a single Rh adatom on Rh(111) with Ru in a quarter of its top layer / GGA-PBEsol (remark: the added element's arrangement is assumed) / distance to the nearest Ru atom (at its lowest site) 2.33 Å / height above the clean surface's outermost atom (at its lowest site) 1.79 Å / Bader charge (at its lowest site) -0.03 e / magnitude of its Hirshfeld spin moment (at its lowest site) 0.00 μB
Mn adatom on Ru(0001) / r2SCAN+rVV10 / distance to the nearest Ru atom (at its lowest site) 2.54 Å / height above the clean surface's outermost atom (at its lowest site) 1.97 Å / Bader charge (at its lowest site) 0.59 e / magnitude of its Hirshfeld spin moment (at its lowest site) 4.42 μB / energy in the hcp hollow less that in the fcc hollow -0.129 eV
single Cu adatom on clean RuAl(110) / rev-vdW-DF2 / distance to the nearest Ru atom (at the easiest hop's saddle) 2.41 Å / height above the clean surface's outermost atom (at the easiest hop's saddle) 1.94 Å / Bader charge (at the easiest hop's saddle) -0.25 e / magnitude of its Hirshfeld spin moment (at the easiest hop's saddle) 0.00 μB